formula & system & theory & remark & result \\
\hline
wz-CoO(0001) with 5.7 bridging OH nm⁻², as a model of the native oxide on cobalt & reaction C4H12NSi* + H2 → C4H13NSi + H* at a full inhibitor layer of bis(dimethylamino)dimethylsilane (bound by SiMe2(NMe2)2 + H* → SiC4H12N* + C2H7N; 2.8 per nm²), 1.40 nm² periodic slab, gas held at 10 Pa & transition-state theory on HSE06-D3(BJ)//r2SCAN+rVV10 & r2SCAN+rVV10 missed its lab check on layers' densities and losses; a higher saddle may lie on the way; with estimated vibrations & log10 of the net turnover frequency in s⁻¹ at 150 °C, neglecting competing reactions -23.3; log10 of the net turnover frequency in s⁻¹ at 250 °C, neglecting competing reactions -18.3; log10 of the net turnover frequency in s⁻¹ at 350 °C, neglecting competing reactions -14.9; log10 of the net turnover frequency in s⁻¹ at 450 °C, neglecting competing reactions -12.4 \\
OH-terminated amorphous HfO2 (6.7 OH nm⁻²) & reaction C5H9O2* + H2O → tBuCOOH + OH* at a full inhibitor layer of pivalic acid (bound by tBuCOOH + OH* → C5H9O2* + H2O; 3.3 per nm²), 1.19 nm² periodic slab, gas held at 10 Pa & transition-state theory on rev-vdW-DF2//r2SCAN+rVV10 & r2SCAN+rVV10 missed its lab check on layers' densities and losses; a higher saddle may lie on the way; includes a rearrangement of the surface; one patch of a glass that a learned potential made & log10 of the net turnover frequency in s⁻¹ at 150 °C, neglecting competing reactions -2.3; log10 of the net turnover frequency in s⁻¹ at 250 °C, neglecting competing reactions -1.1; log10 of the net turnover frequency in s⁻¹ at 350 °C, neglecting competing reactions -0.8; log10 of the net turnover frequency in s⁻¹ at 450 °C, neglecting competing reactions -0.6 \\
bare TiN(100) slab & reaction [C8H18O3P]* + Mo(CO)6 → [C8H18O3P]Mo(CO)5* + CO at a full inhibitor layer of octylphosphonic acid (bound by OctPO3H2 → PC8H18O3* + ½ H2; 5.0 per nm²), 1.78 nm² periodic slab, gas held at 10 Pa & transition-state theory on optB88-vdW//r2SCAN+rVV10 & not checked against measurements; from a constrained structure, not a true saddle; the final products' energy is unknown; with estimated vibrations & log10 of the net turnover frequency in s⁻¹ at 150 °C, neglecting competing reactions -42.5; log10 of the net turnover frequency in s⁻¹ at 250 °C, neglecting competing reactions -34.8; log10 of the net turnover frequency in s⁻¹ at 350 °C, neglecting competing reactions -29.5 \\
OH-terminated amorphous SiO2 (4.1 OH nm⁻²) & reaction O-H* + Ru(tmm)(CO)3 → O-Ru(CO)3(tmm·H)* (Ru(tmm)(CO)3 = tricarbonyl(trimethylenemethane)ruthenium) at a full inhibitor layer of (dimethylamino)dimethyl(octyl)silane (bound by SiMe2(nOct)(NMe2) + H* → SiC10H23* + C2H7N; 2.8 per nm²), 1.45 nm² periodic slab, gas held at 10 Pa & transition-state theory on optB88-vdW//r2SCAN+rVV10 & not checked against measurements; from a constrained structure, not a true saddle; one patch of a glass that a learned potential made; the final products' energy is unknown; the slab has a lower form; with estimated vibrations & log10 of the net turnover frequency in s⁻¹ at 150 °C, neglecting competing reactions -40.7; log10 of the net turnover frequency in s⁻¹ at 250 °C, neglecting competing reactions -33.2; log10 of the net turnover frequency in s⁻¹ at 350 °C, neglecting competing reactions -28.2 \\